Crystal	Symmetry	Theory	Result
Zr3Pd2Zn4	#66	r2SCAN meta-GGA	average Bader charge of Zr 1.25 e; average Bader charge of Pd -1.10 e; average Bader charge of Zn -0.39 e
NaMgNiAtO6	#149	r²SCAN+U	average Bader charge of Na 0.91 e; average Bader charge of Mg 1.74 e; average Bader charge of Ni 1.34 e; average Bader charge of At 3.24 e; average Bader charge of O -1.21 e
RhPt3Sn2	#26	r2SCAN meta-GGA	average Bader charge of Rh -0.35 e; average Bader charge of Pt -0.58 e; average Bader charge of Sn 1.05 e
C3H18ClLaNO13P3	#9	r²SCAN+rVV10	average Bader charge of N -1.04 e; average Bader charge of H 0.45 e; average Bader charge of La 2.37 e; average Bader charge of C -0.38 e; average Bader charge of P 3.68 e; average Bader charge of O -1.43 e